DFT results

With PBEsol, we obtain for alpha-Zr (uniaxially strained by -1.2% along [11-20]) a length of lattice vector a of 3.184 Å, a c-axis length of 5.139 Å, a calculated density of 6.774 g/cm3, an average nearest-neighbor distance ⟨dNN⟩ of 3.137 Å, a minimum first-shell coordination distance d_min of Zr of 3.137 Å and a longest Zr bond length in the first coordination shell of 3.184 Å. When unstrained Zr (α, P63/mmc) is measured, the density is 6.5 g/cm³. When unstrained Zr (α, hP2, P63/mmc) is measured, a = 3.231 Å.